Calculated properties

With LDA, we obtain for a neutral vanadium antisite on the Se site (site 1 of 3) in Mo3Se3Te5V [P3m1] (36 atoms per supercell) a DOS near EF (about ±0.4 eV) of 0.316 states/eV per atom, a spin polarization P close to the Fermi level of -2.83 %, a total magnetization of the cell of 0.389 Bohr magnetons and a maximum local spin moment of 0.324 Bohr magnetons.
With vdW-DF-cx, we obtain for a neutral Ti vacancy (next to 6 Si, 2 Ti and 4 W) in W2TiMoSi4 [Pmm2] (32-atom cell) a DOS near EF (about ±0.4 eV) of 0.491 states/eV per atom.